Computed values

At the DFT-r2SCAN level, Ti_W substitutional defect in amorphous Ni55W45 (site average) (remark: this method missed its lab check; a learned potential made the glass; only 1 site gave a value; sites were chosen for an easy hop of the host's atom) shows a ΔEa vs W self-diffusion, vacancy hop (barrier difference − binding) of -0.71 eV. At the DFT-HSE06 level, Hf on Al's site next to interstitial O in alpha-Al2O3 in R-3c (charge +2, spin 1/2, about C1 symmetry, nucleus: O with 1 O at 1.35 Å, 1 Al at 1.78 Å and 1 Hf at 2.45 Å, part of the defect and with the most spin) shows a smallest-magnitude principal value of the ¹⁷O hyperfine tensor of 48.0 MHz, a ¹⁷O principal hyperfine coupling constant (middle by magnitude) of 49.8 MHz, a largest-magnitude principal value of the ¹⁷O hyperfine tensor of -234 MHz and a core-polarization contribution to the ¹⁷O isotropic hyperfine coupling constant of 80.3 MHz. According to ωB97M-V/C-PCM//B3LYP-D4, the aqueous cleavage of the Si-O bond of Si(OSiH3)(OH)2-OH (a cluster model of SiO2) by H3PO4 with H3O⁺ (3 further explicit waters, etchant at 1 mol/L, its parts already together, associative path) (remark: this method missed its lab check) has a ΔG‡ at 25 °C (maximum rise in G from the reactants or any prior minimum) of 73.2 kJ/mol and a log10 of the Eyring rate constant per bond (s⁻¹) at 25 °C and 1 M preassociated etchant of 0.0. At the PBEsol (partly with r²SCAN force constants) + T-matrix and Boltzmann transport level, substitutional W on the Si site in 4H-silicon carbide (4H polytype, quasi-cubic silicon site, q = +1, 1 unpaired spin, without phonon-carrier scattering, defect density 1e20 cm⁻³, orientation-averaged) (remark: the same calculation in r2SCAN missed its lab check on dopants that give free carriers; the defect's scattering is probably a little low; leaves out scattering by the defect's spin or reorientation; rough, as its electronic state depends on the k-points; the force constants are rough; sensitive to a small gap between the defect's levels) shows a κL (300 K, defect IFC perturbation only) of 147 W m-1 K-1. According to r²SCAN+rVV10, the reaction O-Hf(NEtMe)3* + AcOH → O-Hf(NEtMe)2(OAc)* + HNEtMe (co-reactant's ligand exchange; following O-H* + Hf(NEtMe)4 → O-Hf(NEtMe)3* + HNEtMe; the grafted Hf is bonded to one O and one OH of the surface) on hydroxylated α-cristobalite SiO2(101) with 4.9 single silanols per nm² (surface supercell of 1.63 nm²) (remark: the saddle may be that of another motion) has a d(Hf–O) at the TS (bond formed) of 3.37 Å and a lower bound on the imaginary frequency of the transition state of 42 cm^-1. According to LAK with a full core hole on r²SCAN geometries, an O atom (neighbours In at 2.07 Å (which has 5 O), In at 2.13 Å (5 O), In at 2.13 Å (5 O), In at 2.22 Å (5 O)) in amorphous In-Zn oxide (In:Zn = 5:1) (defect-free, quenched sample 7, 1 eV broadening, energy scale calibrated to ZnO's measured peak) (remark: not checked against measurements; a learned potential made the glass) has an O K-edge XAS peak cross-section (1st of 3 peaks) of 0.97 Mb, an oxygen K-edge photoabsorption cross section at peak 2 of 3 of 0.66 Mb and a photoabsorption cross-section σ at the 3rd of 3 O K-edge peaks of 0.77 Mb. At the DFT-r2SCAN level, an O atom (bonded to 1 In and 2 Ga; 3.34 Å from the defect) at an O vacancy holding one H (charge +1; as H on metal; the missing O was bonded to 1 In and 2 Ga; nearest metals Ga at 1.9 Å, In at 2.3 Å, Ga at 2.5 Å, Ga at 2.8 Å and Ga at 3.5 Å) in a-InGaO (In:Ga = 1:2) (remark: such values missed their lab check; a learned potential made the glass; the sign means little, as η is near 1) shows a C_Q(¹⁷O) of 5.24 MHz and a ηQ of 0.90. According to DD-PBE0 on HSE06 geometries, a substitutional Y atom in diamond (carbon) (charge 0, spin 1/2, about Cs symmetry, nucleus: C with 4 C at 1.50 to 1.56 Å, 2.16 Å from the atom with the most spin, mean of 2 alike) has an A_iso(¹³C) of 8.42 MHz, a dipolar ¹³C hyperfine coupling constant T (A∥ = a_iso + 2T) of 1.52 MHz and a ∫(ρ↑ − ρ↓) dV over the atom's Voronoi cell of 0.010 electrons.